{"formula": "C24H10N2Na2O18Zn4", "sg": "C2/m", "xc": "r2SCAN+rVV10", "distance between the nearest oxygen and hydrogen atoms [angstrom]": 0.99, "distance between the nearest carbon and hydrogen atoms [angstrom]": 1.08, "distance between the nearest carbon and oxygen atoms [angstrom]": 1.24, "distance between the nearest carbon and nitrogen atoms [angstrom]": 1.33, "nearest-neighbour spacing d(C–C) [angstrom]": 1.39, "distance between the nearest zinc and oxygen atoms [angstrom]": 1.89}
{"formula": "Mn7ZnN2", "sg": "P4/mmm", "xc": "r²SCAN", "distance between the nearest manganese and nitrogen atoms [angstrom]": 1.91, "nearest-neighbour spacing d(Mn–Mn) [angstrom]": 2.70, "distance between the nearest manganese and zinc atoms [angstrom]": 2.80}
{"formula": "Cs3Tm3NpS8", "sg": "R-3m", "xc": "r2SCAN+rVV10", "distance between the nearest neptunium and sulfur atoms [angstrom]": 2.71, "distance between the nearest thulium and sulfur atoms [angstrom]": 2.71, "distance between the nearest cesium and sulfur atoms [angstrom]": 3.47}
{"formula": "LaMg2Ag3", "sg": "P4/mmm", "xc": "r²SCAN", "distance between the nearest magnesium and silver atoms [angstrom]": 2.84, "distance between the nearest lanthanum and silver atoms [angstrom]": 3.32}
{"formula": "Ra3TiS5", "sg": "I4/mcm", "xc": "r2SCAN+rVV10", "distance between the nearest titanium and sulfur atoms [angstrom]": 2.24, "distance between the nearest radium and sulfur atoms [angstrom]": 3.19}
{"formula": "Rh3Pt2Ga3", "sg": "Immm", "xc": "r²SCAN", "distance between the nearest platinum and gallium atoms [angstrom]": 2.50, "distance between the nearest rhodium and gallium atoms [angstrom]": 2.54}
{"formula": "RbKTcF6", "sg": "P-31c", "xc": "r²SCAN", "distance between the nearest technetium and fluorine atoms [angstrom]": 1.95, "distance between the nearest potassium and fluorine atoms [angstrom]": 2.69, "distance between the nearest rubidium and fluorine atoms [angstrom]": 2.81}
{"formula": "YMgAuGa", "sg": "F-43m", "xc": "r²SCAN", "distance between the nearest magnesium and gold atoms [angstrom]": 2.98, "distance between the nearest yttrium and gold atoms [angstrom]": 2.98, "distance between the nearest yttrium and gallium atoms [angstrom]": 2.98}
{"formula": "LaAu3Ge2", "sg": "C2/m", "xc": "r²SCAN", "distance between the nearest gold and germanium atoms [angstrom]": 2.52, "distance between the nearest lanthanum and gold atoms [angstrom]": 3.08, "distance between the nearest lanthanum and germanium atoms [angstrom]": 3.23}
{"formula": "Hf2VPd", "sg": "P4/mmm", "xc": "r²SCAN", "distance between the nearest hafnium and vanadium atoms [angstrom]": 2.85, "distance between the nearest hafnium and palladium atoms [angstrom]": 2.88}
{"formula": "ordered Sr0.5Ca0.5F2", "sg": "I4_1/amd", "xc": "r²SCAN", "distance between the nearest calcium and fluorine atoms [angstrom]": 2.39, "distance between the nearest strontium and fluorine atoms [angstrom]": 2.48}
{"formula": "Fr3ScO3", "sg": "C2/m", "xc": "r2SCAN+rVV10", "distance between the nearest scandium and oxygen atoms [angstrom]": 1.96, "distance between the nearest francium and oxygen atoms [angstrom]": 2.91}
{"formula": "W2Ir9Pt", "sg": "P4/mmm", "xc": "r²SCAN", "distance between the nearest tungsten and iridium atoms [angstrom]": 2.64, "nearest-neighbour spacing d(Ir–Ir) [angstrom]": 2.70, "distance between the nearest iridium and platinum atoms [angstrom]": 2.74}
{"formula": "La8Ir3PdTe4", "sg": "R-3m", "xc": "r2SCAN+rVV10", "distance between the nearest lanthanum and iridium atoms [angstrom]": 2.92, "distance between the nearest lanthanum and palladium atoms [angstrom]": 3.01, "distance between the nearest lanthanum and tellurium atoms [angstrom]": 3.25}
{"formula": "BaAgTeCl", "sg": "P4/nmm", "xc": "r2SCAN+rVV10", "distance between the nearest silver and tellurium atoms [angstrom]": 2.91, "distance between the nearest barium and chlorine atoms [angstrom]": 3.07}
{"formula": "C9H11BrN2O3", "sg": "P-1", "xc": "r2SCAN+rVV10", "distance between the nearest carbon and bromine atoms [angstrom]": 1.88}
{"formula": "rock-salt CsCl", "sg": "Fm-3m", "xc": "r2SCAN+rVV10", "distance between the nearest cesium and chlorine atoms [angstrom]": 3.46}
{"formula": "(HBr)2(Se2Br2)", "sg": "P1", "xc": "r2SCAN+rVV10", "distance between the nearest hydrogen and bromine atoms [angstrom]": 1.45, "nearest-neighbour spacing d(Se–Se) [angstrom]": 2.30, "distance between the nearest selenium and bromine atoms [angstrom]": 2.35}
{"formula": "Tl3MnSc3S8", "sg": "R-3m", "xc": "r²SCAN", "distance between the nearest manganese and sulfur atoms [angstrom]": 2.41, "distance between the nearest scandium and sulfur atoms [angstrom]": 2.57, "distance between the nearest thallium and sulfur atoms [angstrom]": 3.18}
{"formula": "Pd12PtAu3", "sg": "P4/mmm", "xc": "r²SCAN", "nearest-neighbour spacing d(Pd–Pd) [angstrom]": 2.76, "distance between the nearest palladium and platinum atoms [angstrom]": 2.76, "distance between the nearest palladium and gold atoms [angstrom]": 2.80}
{"formula": "C14H20Co3N22O10", "sg": "P-1", "xc": "r2SCAN+rVV10", "distance between the nearest cobalt and oxygen atoms [angstrom]": 2.06}
{"formula": "RbCeMgBr6", "sg": "P-31c", "xc": "r2SCAN+U", "distance between the nearest magnesium and bromine atoms [angstrom]": 2.70, "distance between the nearest cerium and bromine atoms [angstrom]": 2.92, "distance between the nearest rubidium and bromine atoms [angstrom]": 3.45}
{"formula": "CaSn5", "sg": "Immm", "xc": "r²SCAN", "nearest-neighbour spacing d(Sn–Sn) [angstrom]": 2.99, "distance between the nearest calcium and tin atoms [angstrom]": 3.41}
{"formula": "NaCePo2", "sg": "R-3m", "xc": "r2SCAN+rVV10", "distance between the nearest cerium and polonium atoms [angstrom]": 3.28, "distance between the nearest sodium and polonium atoms [angstrom]": 3.31}